| formula | space group | case | theory | remark | result |
|---|---|---|---|---|---|
| wurtzite Al0.67Sc0.33N doped with Zn on 12.5% of cation sites and charge-compensated by vacancies on 4.17% of the N sites | - | single-domain, fully relaxed Al26Sc16Zn6N46 supercell, one special quasi-random structure | r²SCAN+rVV10 | not checked against measurements | piezoelectric coefficient e33 2.50 C/m2; piezoelectric coefficient e31 -0.60 C/m2; piezoelectric coefficient e15 -0.24 C/m2; substrate-clamped piezoelectric coefficient (e31,f) -2.24 C/m2 |
| gas-phase ion-pair formation e⁻ + GeH2(PMe3) → GeH2⁻ + PMe3⁺ + e⁻ | - | - | CCSD(T)//ωB97X-D3(BJ) | not checked against measurements | thermochemical reaction threshold ΔE(0 K) 8.21 eV |
| unpassivated silicon (100) in the p(2×2) tilted-dimer structure | - | surface Si atom (bonded to 3 Si, and to S of the adsorbate; 0.2 Å below the adsorbate-free surface's top heavy atom) beside reacted MeSH (split into CH3S (on Si) and H (on Si)), areal coverage of 0.85 per square nanometer | r²SCAN on r²SCAN+rVV10 geometries | other products may be lower | Si Bader charge (ground state) 0.75 e; final-state Bader charge of Si, including the core-hole charge -0.73 e |
| Al(CH3CH(CH2)CH3)* → Al* + CH3CH(CH2)CH3* on Al-terminated Al3Ti(110) | - | - | harmonic transition-state theory on optB88-vdW//rev-vdW-DF2 | the same calculation in rev-vdW-DF2 missed its lab check on barriers | log10(k1/s⁻¹), forward step, T = 200 °C 1.3; log10(k1/s⁻¹), forward step, T = 300 °C 3.3; log10(k1/s⁻¹), forward step, T = 400 °C 4.7; log10 kb (s⁻¹ per site, unit coverages) at 300 °C 7.4 |
| alpha-Al2O3 | R-3c | Mg on Al's site next to a vacancy of O, charge -1, atom: O with 3 Al at 1.81 to 1.92 Å and 1 Mg at 1.96 Å, 2.0 Å from the defect | PBEsol ΔSCF on r²SCAN geometries | such values missed their lab check | ΔBE(O 1s) vs. defect-free bulk -0.91 eV |
| gas-phase reaction Mo(NMe2)4 + H2O → Mo(NMe2)3(OH) + HNMe2 | - | - | transition-state theory on PBE0-D3(BJ) | not checked against measurements; the barrier from the reactants' complex may be much higher | log10 k_eff (s⁻¹) per molecule at 100 Pa co-reactant pressure and 200 °C 0.9; log10 k_eff (s⁻¹) per molecule at 100 Pa co-reactant pressure and 300 °C 1.2; log10 k_eff (s⁻¹) per molecule at 100 Pa co-reactant pressure and 400 °C 1.4 |
| gas-phase dissociation Et2O⁺ → CH3CHOCH2CH3 + H⁺ | - | parent molecule: diethyl ether | ωB97M-V//ωB97X-D3(BJ) | not checked against measurements | ΔE_diss(0 K) 8.09 eV |
| gaseous GaF3(NCMe) | - | NCMe: acetonitrile | PBE0-D3(BJ) | - | molecular dipole moment 9.90 D; E(HOMO) -10.16 eV; theoretical ΔE_HOMO-LUMO 8.85 eV; ZPE 140.1 kJ/mol; standard molar entropy at 298 K 403 J/(mol K); harmonic wavenumber of the strongest infrared band 705 cm-1 |
| cassiterite (stannic oxide) | - | Al on the Sn site, q = 0, S = 1/2, approximately C_2v symmetry | r²SCAN on HSE06 geometries | - | total spin-up minus spin-down population of the Al atoms -0.01 electrons; total spin-up minus spin-down population of the O atoms 1.03 electrons; total spin-up minus spin-down population of the Sn atoms -0.02 electrons |
| polar orthorhombic (Pca21) HfO2 with Al on 6.25% of the cation sites and compensating vacancies on 1.56% of the O sites | - | (001) film at -3% biaxial strain, one quasi-random Hf30Al2O63 cell, uniform polarization reversal with oxygen crossing the cation planes, through Pbcm | HSE06 on r²SCAN+rVV10 geometries | - | theoretical energy gap (at the transition state) 5.2 eV |
| reduced-density amorphous InGaZnO4 (ρ = 5.24 g cm⁻³) | - | In atom (neighbours O at 2.07, 2.11, 2.16, 2.16 and 2.21 Å; nearest metal Ga at 2.99 Å; 7.29 Å from the defect) at an O vacancy holding one H (charge 0; as H on metal; the missing O was bonded to 1 In, 1 Ga and 1 Zn; nearest metals Ga at 1.7 Å, Zn at 1.9 Å, Zn at 2.9 Å, In at 3.1 Å and In at 3.6 Å) | HSE06 on r²SCAN geometries | a learned potential made the glass; it may ionize in a larger cell | s-orbital spin population in the atom's PAW sphere 0.005 electrons; p-projected spin density integrated over the atomic PAW sphere 0.001 electrons; d spin density integrated over the atom's PAW sphere 0.000 electrons |
| CaTiO3 with the perovskite structure | - | (001) film, 0% biaxial epitaxial strain, Pnma | DFT (LDA) | not checked against measurements | strain energy relative to the unstrained cell 0.2 meV per formula unit; mean in-plane stress (positive for tension) 0.3 GPa |
| cobalt monosilicide | P213 | Fe on the Co site | DFT-r2SCAN | it's magnetic in only some functionals | Ω_rel (supercell size: 216 sites) 1.2 Å^3; d_min(defect–Si) 2.27 Å; Bader net charge of the iron atom forming the defect -0.32 e; m_loc(Fe defect), sign relative to the total moment of the cell 0.93 μ_B |
| monoclinic hafnia | - | Co on the Hf site, charge +1, spin 1, about C1 symmetry, nucleus: O with 1 Co at 1.86 Å and 2 Hf at 2.08 to 2.09 Å, 1.86 Å from the atom with the most spin | r²SCAN on HSE06 geometries | a lower, rearranged state exists; the ground state is unsure | ¹⁷O quadrupolar coupling constant CQ -6.82 MHz; atomic spin population (Voronoi partitioning) -0.008 electrons |
| anatase TiO2 co-doped with 1 Ca on Ti and 2 F on O sites per 16 formula units | - | energetically most favorable arrangement found, stress-free (P-4m2), referred to the ideal anatase cell with a ≤ b | DFT (LDA) | not checked against measurements | unit-cell dimension a 3.749 Å; length of lattice vector b 3.749 Å; lattice constant c 9.786 Å; Vf.u. 34.38 Å^3 |
| vapor-phase reaction of the amidinate Rh(Me-amd)(CO) with HCl yielding RhH(Me-amd)Cl(CO) | - | Me-amd: N,N'-dimethylacetamidinate | r²SCAN-D4//ωB97X-D3(BJ) | the same calculation in ωB97M-V missed its lab check on transition metals' reaction enthalpies | enthalpy of reaction at 298 K -160.7 kJ/mol |